First-principles data

YCuTe2 (space group P3m1), I on Te's site, site 1b at 1/3 2/3 0.75; HSE; transition level above valence band (+1/0) 1.10 eV; transition level below conduction band (+1/0) 0.03 eV
h-BN (space group P63/mmc), Al on B's site; HSE (remark: shallow levels aren't counted); highest stable charge 0 e